Relaxed structures from a DFT study of randomly placed V atoms on W sites in W (Im-3m); 6.0 per 100 lattice sites

They can include metastable forms, forms that only their symmetry keeps from distorting, and reference structures, such as a clean host or a free molecule. Many lattices were held, and may come from another functional. Learned potentials proposed many of the starting structures, and made any amorphous part.

A periodic cell (12 V and 188 W atoms), relaxed in PBEsol with the lattice free:
200
Lattice="-3.1274 -6.2642 -12.5346 3.1277 -12.5242 6.2652 -14.0988 -1.5673 4.7074" pbc="T T T"
W -4.697 -7.843 -10.972
W -6.254 -9.408 -9.411
W -3.138 -9.408 -9.415
W -6.271 -6.257 -9.409
W -3.13 -6.267 -9.405
W -1.579 -14.105 -7.849
W -7.828 -10.975 -7.836
W -4.698 -10.967 -7.847
W -1.567 -10.964 -7.84
W -14.096 -7.843 -7.83
W -10.962 -7.831 -7.832
W -7.829 -7.831 -7.834
W -4.699 -7.829 -7.838
W -1.566 -7.831 -7.839
W -4.698 -4.686 -7.835
W -6.262 -15.659 -6.271
W -3.143 -15.668 -6.27
W -12.541 -12.522 -6.277
W -9.388 -12.538 -6.277
W -6.27 -12.542 -6.279
W -3.133 -12.532 -6.27
W -15.658 -9.411 -6.276
W -12.539 -9.406 -6.273
W -9.397 -9.397 -6.265
W -6.264 -9.398 -6.267
W -3.131 -9.397 -6.266
W -12.521 -6.258 -6.254
W -9.404 -6.256 -6.254
W -6.264 -6.262 -6.265
W -3.13 -6.26 -6.266
W -7.821 -17.224 -4.703
V -4.7 -17.224 -4.703
W -1.579 -17.224 -4.702
W -14.101 -14.096 -4.702
W -10.965 -14.093 -4.704
W -7.829 -14.096 -4.711
W -4.698 -14.105 -4.701
W -1.57 -14.096 -4.692
W -14.098 -10.964 -4.709
W -10.963 -10.963 -4.701
W -7.83 -10.964 -4.698
W -4.697 -10.968 -4.699
W -1.565 -10.964 -4.696
W -14.095 -7.83 -4.697
W -10.964 -7.822 -4.695
W -7.833 -7.827 -4.694
W -4.696 -7.827 -4.694
W -1.562 -7.826 -4.697
W -7.838 -4.695 -4.697
W -4.695 -4.692 -4.697
W -1.564 -4.69 -4.69
W -9.401 -18.792 -3.135
W -6.258 -18.782 -3.143
W -12.534 -15.662 -3.133
W -9.399 -15.662 -3.135
W -6.256 -15.668 -3.143
W -3.135 -15.659 -3.135
W -0.012 -15.646 -3.124
W -12.53 -12.526 -3.129
W -9.397 -12.527 -3.13
W -6.265 -12.527 -3.13
W -3.122 -12.537 -3.121
W -0.009 -12.535 -3.112
W -12.526 -9.392 -3.125
W -9.398 -9.393 -3.116
W -6.267 -9.392 -3.125
W -3.127 -9.396 -3.126
W 0.004 -9.393 -3.127
W -15.663 -6.26 -3.125
W -12.517 -6.256 -3.132
W -9.406 -6.256 -3.124
W -6.268 -6.262 -3.124
W -3.121 -6.251 -3.121
W -6.261 -3.131 -3.13
W -3.121 -3.135 -3.125
W -14.104 -17.227 -1.565
W -10.966 -17.227 -1.563
W -7.832 -17.225 -1.557
W -4.701 -17.222 -1.575
W -14.102 -14.098 -1.562
W -10.964 -14.095 -1.56
W -7.829 -14.096 -1.565
W -4.69 -14.095 -1.564
V -1.563 -14.087 -1.563
W -14.096 -10.961 -1.56
W -10.955 -10.951 -1.552
W -7.84 -10.95 -1.552
W -4.695 -10.961 -1.561
W -1.554 -10.977 -1.553
W -14.092 -7.825 -1.56
W -4.694 -7.824 -1.558
W -1.562 -7.815 -1.561
W -14.095 -4.694 -1.56
W -10.956 -4.706 -1.561
W -7.841 -4.706 -1.554
W -4.685 -4.697 -1.561
V -1.564 -4.695 -1.56
W -1.566 -1.574 -1.567
W -10.945 -7.826 -1.543
W -7.852 -7.826 -1.544
W -12.538 -18.789 0.005
W -12.535 -15.659 0.009
W -9.391 -15.667 0.013
W -6.274 -15.666 0.01
W -3.124 -15.645 -0.008
W -0.01 -15.633 -0.008
W -12.533 -12.528 0.011
W -9.399 -12.516 0.007
W -6.265 -12.525 0.004
W -3.109 -12.531 -0.005
V -0.004 -12.526 -0.002
W -12.519 -9.39 0.011
V -9.398 -9.385 0.006
W -6.276 -9.39 0.006
W -3.127 -9.393 0.006
W 0 -9.4 0.012
W -12.519 -6.262 0.008
V -9.398 -6.269 0.005
W -6.276 -6.264 0.005
W -3.111 -6.246 0.006
W -0.017 -6.244 0
W -3.112 -3.151 0
W -0.01 -3.15 -0.004
W -9.401 -3.142 0.005
W -6.265 -3.134 0.003
W -0.004 -0.002 -0.005
W -1.555 -14.079 1.55
W -10.96 -17.221 1.575
V -7.834 -17.223 1.571
W -10.967 -14.093 1.577
W -7.834 -14.1 1.572
W -4.698 -14.09 1.568
W 1.556 -14.078 1.558
W -10.959 -10.952 1.568
W -4.696 -10.958 1.568
W -1.549 -10.955 1.569
W 1.556 -10.958 1.565
W -7.84 -10.948 1.565
W -14.101 -7.816 1.585
W -10.947 -7.827 1.556
W -7.851 -7.826 1.555
W -4.696 -7.825 1.577
W -1.559 -7.825 1.575
W -14.106 -4.704 1.581
W -10.959 -4.708 1.572
W -7.841 -4.71 1.564
W -4.687 -4.701 1.568
V -1.568 -4.701 1.56
W -7.834 -1.569 1.57
W -4.696 -1.561 1.565
W -9.393 -15.666 3.135
W -6.278 -15.664 3.132
W -9.402 -12.524 3.149
W -6.27 -12.522 3.136
W -3.13 -12.522 3.132
W -0.002 -12.513 3.124
W -12.531 -9.39 3.142
W -9.402 -9.393 3.127
W -6.263 -9.384 3.142
W -3.13 -9.386 3.14
V -0.003 -9.394 3.131
W -12.533 -6.258 3.145
W -9.41 -6.257 3.132
W -6.261 -6.275 3.139
W -3.132 -6.267 3.133
W -0.011 -6.265 3.12
W -12.529 -3.148 3.145
W -9.413 -3.143 3.142
W -6.269 -3.137 3.133
W -12.55 -15.645 3.153
W -12.54 -12.533 3.152
W -10.969 -14.082 4.716
W -7.845 -14.084 4.711
W -4.702 -14.089 4.703
W -1.565 -14.091 4.702
W -10.964 -10.969 4.714
W -7.844 -10.966 4.71
W 1.551 -10.952 4.688
W -4.7 -10.948 4.701
W -1.562 -10.95 4.7
W -10.971 -7.821 4.703
W -7.828 -7.828 4.699
V -4.7 -7.83 4.699
W -1.571 -7.839 4.69
V -10.971 -4.7 4.701
W -7.845 -4.702 4.7
W -9.405 -15.65 6.273
V -9.405 -12.527 6.27
W -6.28 -12.526 6.268
W -3.126 -12.514 6.273
W -0.013 -12.516 6.271
W -12.547 -9.402 6.277
W -9.405 -9.405 6.267
W -6.262 -9.387 6.258
W -12.54 -6.258 6.259
W -10.965 -14.085 7.83
W -7.849 -14.086 7.828
W -10.976 -10.972 7.826
W -7.846 -10.968 7.824
W -9.408 -12.529 9.393

A periodic cell (12 V and 188 W atoms), relaxed in PBEsol with the lattice free:
200
Lattice="0.0055 -6.2592 -12.5356 -12.5365 -6.2619 3.1406 -6.2639 12.5222 -6.267" pbc="T T T"
W -7.841 4.701 -17.247
W -12.52 3.129 -15.684
W -9.411 3.138 -15.686
W -6.263 3.134 -15.675
W -6.263 6.264 -15.674
W -17.231 -1.56 -14.106
W -14.089 -1.553 -14.114
W -10.97 -1.558 -14.112
W -7.828 -1.571 -14.104
W -4.693 -1.581 -14.105
W -17.227 1.564 -14.112
W -14.086 1.559 -14.117
W -10.972 1.56 -14.115
W -7.833 1.568 -14.107
W -4.694 1.565 -14.105
W -10.963 4.696 -14.114
W -7.83 4.701 -14.104
W -4.696 4.701 -14.102
W -3.135 -3.15 -12.551
W -6.254 -3.159 -12.549
W -15.661 -3.128 -12.537
W -12.525 -3.134 -12.539
W -9.393 -3.138 -12.541
W -15.663 0.002 -12.535
W -12.53 0.002 -12.546
W -9.398 -0.001 -12.538
W -6.261 -0.004 -12.536
W -3.127 -0.005 -12.538
W -15.661 3.129 -12.533
W -12.53 3.131 -12.536
W -9.399 3.132 -12.537
W -6.263 3.135 -12.534
W -9.395 6.266 -12.531
W -6.256 6.276 -12.522
W -6.254 9.387 -12.518
W -14.092 -7.837 -10.968
W -10.956 -7.842 -10.978
W -7.811 -7.823 -10.981
V -4.703 -7.821 -10.979
W -14.092 -4.701 -10.969
W -10.959 -4.703 -10.972
W -7.817 -4.715 -10.985
W -4.705 -4.721 -10.993
W -1.565 -4.701 -10.979
W -14.098 -1.562 -10.965
W -10.963 -1.567 -10.968
W -7.826 -1.572 -10.971
W -4.695 -1.573 -10.972
W -1.562 -1.574 -10.976
W -17.233 1.567 -10.951
W -14.1 1.568 -10.962
W -10.964 1.568 -10.965
W -7.828 1.568 -10.965
W -4.695 1.569 -10.965
W -14.099 4.698 -10.957
W -10.964 4.701 -10.962
W -7.827 4.703 -10.962
W -4.697 4.711 -10.956
W -7.826 7.839 -10.953
W -12.519 -9.408 -9.412
W -9.397 -9.404 -9.416
W -12.528 -6.267 -9.401
W -9.391 -6.267 -9.406
W -6.253 -6.274 -9.424
W -3.142 -6.271 -9.417
W -15.665 -3.129 -9.395
W -12.529 -3.132 -9.397
W -9.392 -3.136 -9.403
W -6.261 -3.137 -9.404
W -3.132 -3.137 -9.406
W -15.676 0.012 -9.384
W -12.533 0.002 -9.395
W -9.396 0.001 -9.396
W -6.262 0 -9.398
W -3.129 -0.001 -9.399
W -15.675 3.129 -9.378
W -12.533 3.137 -9.391
W -9.398 3.139 -9.393
W -6.254 3.144 -9.388
W -3.138 3.143 -9.389
W -12.53 6.27 -9.379
W -9.398 6.279 -9.393
W -6.249 6.269 -9.399
W -6.266 9.398 -9.406
W -10.962 -7.831 -7.835
W -7.83 -7.83 -7.839
W -14.099 -4.696 -7.825
W -10.962 -4.697 -7.829
W -7.826 -4.699 -7.834
W -4.697 -4.698 -7.836
W -1.565 -4.696 -7.834
W -14.102 -1.561 -7.823
W -10.963 -1.564 -7.825
W -7.828 -1.566 -7.827
W -4.695 -1.566 -7.828
W -1.561 -1.567 -7.827
V -17.233 1.568 -7.823
W -14.113 1.569 -7.822
W -10.967 1.57 -7.824
W -7.829 1.57 -7.827
W -4.695 1.577 -7.828
W -17.242 4.701 -7.812
W -14.096 4.711 -7.813
W -10.974 4.712 -7.818
W -7.821 4.705 -7.831
V -4.697 4.701 -7.834
W -10.966 7.836 -7.826
W -7.842 7.842 -7.841
W -4.699 7.823 -7.846
W -12.533 -9.394 -6.263
W -12.531 -6.262 -6.257
W -9.397 -6.261 -6.26
W -6.262 -6.257 -6.262
W -12.53 -3.126 -6.253
W -9.397 -3.127 -6.254
W -6.263 -3.126 -6.255
W -15.684 0.004 -6.258
W -12.531 0.003 -6.255
W -6.262 0 -6.254
W -3.128 0 -6.256
W -15.676 3.132 -6.265
W -12.534 3.146 -6.256
W -9.402 3.136 -6.257
W -6.257 3.139 -6.269
W -3.135 3.137 -6.269
V -12.535 6.268 -6.257
W -9.413 6.269 -6.265
W -6.26 6.257 -6.279
W -9.414 9.404 -6.269
W -6.27 9.397 -6.276
W -3.128 -3.127 -6.249
W -9.397 0.003 -6.246
W -15.672 6.274 -6.25
W -10.966 -7.827 -4.687
W -14.097 -4.692 -4.685
W -10.964 -4.692 -4.684
W -7.833 -4.688 -4.685
W -4.689 -4.681 -4.683
W -14.108 -1.562 -4.689
W -10.956 -1.555 -4.668
W -7.838 -1.552 -4.675
W -4.689 -1.57 -4.678
W -1.565 -1.562 -4.675
W -14.101 1.566 -4.694
W -10.957 1.558 -4.683
W -7.836 1.558 -4.684
W -4.696 1.564 -4.685
W -17.243 4.717 -4.708
W -14.086 4.718 -4.699
W -10.986 4.717 -4.697
W -7.832 4.694 -4.699
W -4.696 4.692 -4.709
W -14.09 7.813 -4.702
W -10.988 7.821 -4.702
W -7.838 7.828 -4.707
W -4.699 7.826 -4.709
W -12.535 -6.262 -3.107
W -9.401 -6.255 -3.117
W -12.52 -3.123 -3.11
W -9.404 -3.11 -3.104
W -6.257 -3.123 -3.118
V -3.133 -3.124 -3.125
W -15.674 -0.009 -3.137
W -12.512 -0.01 -3.118
V -9.4 -0.006 -3.12
W -6.262 0.006 -3.107
W -3.133 -0.002 -3.119
W -15.667 3.139 -3.137
W -12.532 3.141 -3.133
W -9.4 3.12 -3.131
W -6.257 3.115 -3.122
W -3.136 3.114 -3.125
W -15.665 6.272 -3.146
V -12.535 6.263 -3.14
W -9.415 6.26 -3.137
W -6.268 6.258 -3.137
W -3.13 6.255 -3.138
W -14.089 -1.574 -1.558
V -10.958 -1.566 -1.564
W -7.84 -1.55 -1.556
W -4.704 -1.553 -1.551
W -1.57 -1.562 -1.585
W -10.954 1.542 -1.574
W -7.822 1.54 -1.565
W -14.098 1.56 -1.568
V -4.704 1.554 -1.56
W -1.556 1.55 -1.579
W -14.09 -4.705 -1.544
W -10.973 -4.695 -1.536
W -7.826 -4.696 -1.544
V -12.531 -6.258 0.013
W -12.514 -3.147 0.007
W -9.411 -3.134 0.006
W -6.26 -3.12 0.01
W -12.519 -0.018 -0.009
W -9.397 -0.016 -0.018
V -6.258 -0.007 -0.003
W -3.163 -0.004 -0.007
V -10.971 -4.701 1.563
W -12.532 -6.256 3.113

A periodic cell (12 V and 188 W atoms), relaxed in PBEsol with the lattice free:
200
Lattice="-0.0008 12.53 6.2668 0.0001 6.2621 -12.5278 -15.6645 0.0007 0.0004" pbc="T T T"
W -9.401 6.261 -12.526
W -3.13 6.267 -12.523
W 0 6.261 -12.523
W -14.11 7.839 -10.95
W -10.968 7.829 -10.959
W -7.827 7.835 -10.961
W -4.694 7.847 -10.959
W -1.561 7.845 -10.951
W -15.663 6.272 -9.395
W -12.536 6.261 -9.394
W -9.402 6.259 -9.392
W -6.264 6.266 -9.384
W -3.131 6.269 -9.393
W -12.548 9.4 -9.392
W -9.399 9.397 -9.395
W -6.252 9.405 -9.401
W -3.122 9.414 -9.393
V -0.008 9.403 -9.391
W -3.127 12.504 -9.392
W -0.011 12.505 -9.373
W -14.092 4.687 -7.824
W -10.976 4.687 -7.821
W -7.824 4.706 -7.819
W -4.705 4.708 -7.821
W -1.565 4.7 -7.831
W -14.112 7.843 -7.839
W -10.967 7.83 -7.828
W -7.82 7.824 -7.82
W -4.704 7.828 -7.82
W -1.56 7.855 -7.841
W -14.132 10.964 -7.828
W -10.971 10.963 -7.827
W -7.828 10.961 -7.829
W -4.683 10.962 -7.837
V -1.558 10.962 -7.831
W -14.106 14.086 -7.807
W -10.979 14.099 -7.818
W -7.831 14.089 -7.829
W -4.691 14.085 -7.827
W -1.556 14.066 -7.809
W -15.654 3.133 -6.265
W -9.408 3.132 -6.265
W -6.268 3.143 -6.264
W -3.134 3.137 -6.264
W -12.535 6.257 -6.264
W -9.39 6.263 -6.262
V -6.264 6.267 -6.26
W -3.141 6.272 -6.264
W -0.002 6.268 -6.266
W -12.538 9.403 -6.263
W -9.397 9.396 -6.26
W -6.263 9.388 -6.26
W -3.121 9.408 -6.275
W -0.013 9.419 -6.285
W -12.547 12.537 -6.263
W -9.403 12.529 -6.251
W -6.262 12.524 -6.261
W -3.1 12.525 -6.264
V -0.009 12.528 -6.265
W -3.118 15.645 -6.251
W 0.001 15.636 -6.252
V -12.536 15.655 -6.259
W -9.412 15.657 -6.259
W -6.266 15.655 -6.259
W -12.537 18.783 -6.257
W -14.091 4.693 -4.706
W -10.973 4.691 -4.705
W -7.819 4.711 -4.702
W -4.708 4.713 -4.693
W -1.571 4.705 -4.694
W -14.103 7.836 -4.701
W -10.966 7.831 -4.697
W -7.817 7.82 -4.701
W -4.704 7.825 -4.695
W -1.572 7.835 -4.698
W -14.112 10.977 -4.711
W -10.959 10.973 -4.688
W -7.838 10.967 -4.687
W -4.693 10.961 -4.7
W -1.558 10.982 -4.719
W -14.109 14.093 -4.714
W -10.97 14.093 -4.696
W -7.842 14.084 -4.686
W -4.685 14.09 -4.698
V -1.558 14.087 -4.703
W -14.093 17.214 -4.703
W -10.977 17.215 -4.702
W -7.834 17.226 -4.692
W -4.696 17.227 -4.693
W -1.565 17.217 -4.693
W -0.004 12.542 -3.154
W -12.532 3.135 -3.139
W -9.399 3.138 -3.132
W -6.257 3.147 -3.124
W -3.144 3.148 -3.123
W 0 3.137 -3.128
W -12.533 6.265 -3.121
W -9.397 6.264 -3.131
W -6.246 6.266 -3.121
W -3.154 6.267 -3.113
W -0.002 6.265 -3.13
W -12.534 9.401 -3.133
W -9.397 9.402 -3.131
W -6.256 9.386 -3.125
W -3.14 9.389 -3.129
W -0.002 9.399 -3.135
W -12.526 12.533 -3.135
V -9.402 12.53 -3.132
W -6.274 12.527 -3.131
W -3.121 12.536 -3.144
W -12.535 15.656 -3.132
W -9.404 15.651 -3.127
W -6.267 15.661 -3.127
W -3.124 15.654 -3.137
W -0.006 15.651 -3.141
W -14.1 1.567 -1.562
W -10.967 1.567 -1.565
W -7.828 1.573 -1.564
W -4.698 1.583 -1.562
W -1.57 1.573 -1.56
W -14.094 4.709 -1.553
W -10.973 4.708 -1.556
W -7.815 4.702 -1.564
V -4.698 4.707 -1.558
W -1.584 4.703 -1.56
W -14.093 7.823 -1.556
W -10.973 7.822 -1.557
W -7.815 7.825 -1.564
V -4.698 7.821 -1.565
W -1.584 7.825 -1.563
W -14.101 10.967 -1.57
W -10.958 10.972 -1.576
W -7.839 10.967 -1.575
W -4.697 10.952 -1.57
W -1.567 10.962 -1.571
W -14.091 14.104 -1.56
W -10.967 14.095 -1.566
W -7.843 14.087 -1.573
W -4.698 14.095 -1.567
W -1.565 14.096 -1.577
W -6.263 0.004 0.002
W -12.537 3.144 0.005
W -9.398 3.137 0.001
W -0.004 3.137 0.014
W -6.244 3.155 0.001
W -3.149 3.155 0.006
W -15.661 6.261 0.007
V -12.535 6.263 0.004
W -9.405 6.264 0
W -6.234 6.254 -0.011
W -3.158 6.251 -0.004
W -12.532 9.388 0
W -9.399 9.394 -0.002
W -6.256 9.385 -0.011
W -3.141 9.382 -0.008
W -0.002 9.391 0.001
W -12.531 12.539 -0.002
W -9.402 12.53 -0.01
W -6.267 12.529 -0.002
W -3.133 12.528 0
W 0.001 12.53 -0.002
V -12.532 15.661 0
W -14.107 4.699 1.573
W -10.976 4.709 1.56
W -7.814 4.702 1.563
V -4.694 4.7 1.561
W -1.573 4.692 1.584
W -14.095 7.815 1.565
W -10.977 7.82 1.56
W -7.825 7.824 1.562
W -4.694 7.811 1.557
W -1.571 7.819 1.569
W -14.1 10.959 1.569
W -10.968 10.961 1.566
W -7.831 10.959 1.563
W -4.698 10.957 1.565
W -1.568 10.957 1.567
W -14.09 14.105 1.56
W -10.975 14.105 1.558
W -7.832 14.1 1.569
W -4.7 14.1 1.569
W -1.568 14.099 1.57
W -12.541 6.263 3.129
W -9.402 6.266 3.134
W -6.251 6.254 3.123
W -15.663 9.386 3.139
W -12.538 9.389 3.147
W -9.404 9.392 3.133
W -6.263 9.392 3.133
W -3.128 9.387 3.137
W -15.662 12.529 3.137
W -12.534 12.528 3.136
W -9.404 12.53 3.133
W -6.266 12.531 3.134
W -3.132 12.53 3.137
W -14.094 10.948 4.714
W -10.978 10.952 4.71
W -7.833 10.962 4.701
W -4.695 10.96 4.704
W -1.564 10.957 4.705
